Calculated properties

* atomic O adsorbed on chlorinated α-Al2O3(0001), with 5.1 terminal Cl and 5.1 bridging OH per nm², coverage 0.73 per nm²: r²SCAN+rVV10 (remark: at best metastable, as a reacted form is lower in r2SCAN+rVV10; a bond of the surface opens) shortest O-Al bond length between adsorbate and surface 1.87 Å, d(O_ads–O_surf), shortest 1.48 Å